Simulation summary

(110)-oriented intermetallic RuPtNi₂Al₄ surface (P4mm, #99), 4.2 Å film; SevenNet-l3i5 (machine-learned potential); specific surface energy 1.5 J m⁻²
(010)-oriented intermetallic La₂NiAu₂ surface (C2/m, #12), 6.0 Å film; AM05 (remark: doubtful: it includes the strain energy of another functional's geometry); specific surface energy 1.4 J m⁻²
palladium nickel phosphide PdNi₂P (Cmcm, #63), (001)-oriented surface, 6.5 Å film; r2SCAN+rVV10; specific surface energy 2.3 J m⁻²
(010)-oriented intermetallic Y₂PdCuAl₄ surface (Amm2, #38), 4.2 Å film; r2SCAN; specific surface energy 1.5 J m⁻²
BaAgSeF (P4/nmm), (100) surface, 4.3 Å film; HSE06; specific surface energy 0.5 J m⁻²
(100)-oriented anti-Ruddlesden-Popper Na₄OI₂ surface, 9.3 Å film; r2SCAN; specific surface energy 0.3 J m⁻²
(100)-oriented zinc telluride surface (P4₂/mnm, #136), 18.5 Å film; r2SCAN+SOC (remark: doubtful: it includes the strain energy of another functional's geometry); specific surface energy 0.2 J m⁻²; vs experiment: ZnTe (F-43m): surface energy 0.56 J/m² ((110) face, fracture energy, fracture experiments)
(112̄0)-oriented intermetallic SrCaZn₂Sn₂ surface (P3m1, #156), 7.0 Å film; PBEsol; specific surface energy 0.9 J m⁻²
Hg3STe2 (Cmc21), (010) surface, 11.5 Å film; PET-OMAD-S (machine-learned potential); specific surface energy 0.1 J m⁻²
(100)-oriented Be₂SrPAs surface (I4mm, #107), 5.6 Å film; HSE06 (remark: doubtful: it includes the strain energy of another functional's geometry); specific surface energy 1.1 J m⁻²
IrPdZnSn (I-4m2), (100) surface, 12.4 Å film; r2SCAN; specific surface energy 1.2 J m⁻²
(112̄0)-oriented GaBNP surface (P3m1, #156), 4.8 Å film; PET-OMat-S (machine-learned potential); specific surface energy 1.0 J m⁻²
(112̄0)-oriented intermetallic Ru₇Co surface (P6̄m2, #187), 6.7 Å film; LDA (remark: doubtful: it includes the strain energy of another functional's geometry); specific surface energy 4.0 J m⁻²
(010)-oriented intermetallic V₃Cu surface (Cmmm, #65), 3.9 Å film; vdW-DF-C09 (remark: doubtful: it includes the strain energy of another functional's geometry); specific surface energy 2.8 J m⁻²
MgSc2SnO6 (P-3m1), (10-10) surface, 5.8 Å film; PBEsol; specific surface energy 0.9 J m⁻²
(001)-oriented intermetallic CeRuSn surface (C2/m, #12), 9.6 Å film; SevenNet-l3i5 (machine-learned potential); specific surface energy 0.9 J m⁻²